First-principles data

low-density amorphous InGaZnO₄ (5.24 g/cm³), O atom (bonded to 2 In and 1 Zn; 3.01 Å from the defect) at interstitial H (charge -1; as H on metal; nearest metals Zn at 1.6 Å, Zn at 1.7 Å, In at 3.3 Å, Zn at 3.4 Å and Zn at 3.4 Å) by r²SCAN (remark: such values missed their lab check; a learned potential made the glass; usually not the lowest form at this charge) -> quadrupole coupling C_Q of ¹⁷O 4.78 MHz, field-gradient asymmetry η 0.25